- In2TeSe (space group Fmmm): PBEsol mean atomic volume 28.6 Å³ per atom
- MgNi$_{4}$Ti (space group F$\bar{4}$3m): r2SCAN DOS within ~0.2 eV of E$_{F}$ 0.680 states/eV per atom, Voigt–Reuss–Hill shear modulus 81.93 GPa, modulus of elasticity (Hill average) 212.2 GPa, C11 253.4 GPa, C12 131.9 GPa, C44 100.1 GPa
- Co$_{2}$Fe$_{9}$Mn (space group P4/mmm): PBEsol (remark: doubtful) DOS within ~0.4 eV of E$_{F}$ 1.324 states/eV per atom, spin polarization near the Fermi level -6.66 %, Voigt–Reuss–Hill shear modulus 149.6 GPa, modulus of elasticity (Hill average) 365.6 GPa, C11 341.2 GPa, C12 171.6 GPa
- Cu3SbS4 (space group P-43m), P-42m order: HSE06 (remark: doubtful: it includes the strain energy of another functional's geometry) E − E(P$\bar{4}$3m ordering) 0.023 meV atom⁻¹
- GeNiTi (space group P$\bar{6}$2m), +0.8% biaxial strain parallel to (10$\bar{1}$0): PET-MAD-S 1.6 (machine-learned potential) mean atomic volume 13.8 Å³ per atom
- CoNi12Ag3 (space group P4/mmm): PBEsol v$_{t}$ (polycrystal) 2.918 km s⁻¹, elastic-constant Debye temperature T$_{D}$ 430.3 K
- Co$_{2}$MnNi$_{2}$Pt$_{5}$ (space group P2/m): r2SCAN (remark: without LO-TO splitting) highest Γ-point phonon frequency 255 cm⁻¹
- Al$_{4}$As$_{3}$In$_{2}$P$_{3}$ (space group P3m1), +1.5% biaxial strain parallel to (0001): r2SCAN mean atomic volume 23.9 Å³ per atom
- Ag$_{4}$Co$_{2}$NbTa (space group P$\bar{4}$m2): LAK (remark: doubtful: it includes the strain energy of another functional's geometry) formation enthalpy 0.69 eV/atom
- CdGd$_{3}$Mg$_{2}$ (space group Cmmm): PBEsol ρ$_{calc}$ 6.618 g/cm3, mean nearest-neighbour distance 3.228 angstrom, a-axis lattice constant 5.307 angstrom, unit cell dimension b 15.93 angstrom, lattice constant c 3.755 angstrom, ⟨d$_{NN}$⟩ (Cd site, 8-fold coordination) 3.227 angstrom
- CsLaSeTe (space group R3m): r2SCAN hole effective mass (harmonic mean over directions) 0.632 m_0, Voigt–Reuss–Hill shear modulus 16.58 GPa, modulus of elasticity (Hill average) 41.89 GPa, C11 53.67 GPa, C12 16.67 GPa
- Al$_{2}$CoNi (space group I4/mmm): PBEsol formation enthalpy -0.63 eV/atom
- BiSbU (space group P4/nmm), +3.6% biaxial strain parallel to (100): PBEsol mean atomic volume 28.1 Å³ per atom
- BaBi$_{2}$Zn$_{2}$ (space group I4/mmm), under uniaxial strain of +1.5% in the [110] direction: r2SCAN (remark: doubtful: the k-mesh, or the interpolation on it, may be too coarse) energy relative to the unstrained structure -0.069 meV atom⁻¹, uniaxial tensile stress (negative in compression) 0.022 GPa
- akimotoite (magnesium metasilicate) (space group R$\bar{3}$), under uniaxial strain of -1.5% in the [1$\bar{1}$00] direction: PBEsol electron band mass 0.39 m_0
- Ag$_{2}$AsCuSe$_{4}$ (space group Ama2): HSE06 computed bandgap energy 0.00 eV